Simulation summary

Q: What does LC-ωPBE-D3(BJ)/SMD//B3LYP-D4 give for the aqueous cleavage of the Si-N bond of Si(SiH3)3-NHSiH3 (a cluster model of silicon-rich nitride) by water (associative mechanism, in pure water, 3 extra water molecules treated explicitly) (remark: this method missed its lab check)?
A: The ΔG$_{RC}$ relative to isolated reactants (T = 25 °C) is 20.7 kJ mol⁻¹, the G$_{rel}$ of the intermediate (adduct, 25 °C, separated reactants as reference) is 105.8 kJ mol⁻¹ and the G(product complex) − G(separated reactants) at 25 °C is 1.0 kJ mol⁻¹.

Task: estimate the transition-state theory on r2SCAN+rVV10 result for the isolated Mo adatom on Al(111) at an A step (square microfacet) (remark: this method missed its lab check on barriers; the adatom is metastable, as it's lower once it enters or rearranges the surface).
Answer: hopping rate per path for step descent at 25 °C 0.25 s⁻¹, hopping rate per path for step descent at 100 °C 120 s⁻¹, hopping rate per path for step descent at 250 °C 140000 s⁻¹ and hopping rate per path for step descent at 400 °C 7e+06 s⁻¹